Calculated properties

Formula & System & Theory & Remark & log10 of the ZPE-corrected forward rate constant in s⁻¹ at 125 °C & log10 of the ZPE-corrected forward rate constant in s⁻¹ at 400 °C & Common logarithm of the zero-point-corrected back-reaction rate in s⁻¹ at 125 °C & Common logarithm of the zero-point-corrected back-reaction rate in s⁻¹ at 400 °C \\
\hline
C dangling bond backed by three Si near the nitrided SiO$_2$/4H-SiC interface on the polar faces & 0.9 Å into the 4H-SiC from interface 2, the C face, (000-1), of 4H-SiC against nitrided SiO2, total charge 0, reaction: C-H + H′2 → C-H′ + HH′ & r²SCAN + transition-state theory with a kT/h prefactor & one path at one site in one model; the same calculation in HSE06 missed its lab check & -16.6 & -4.3 & -16.6 & -4.3 \\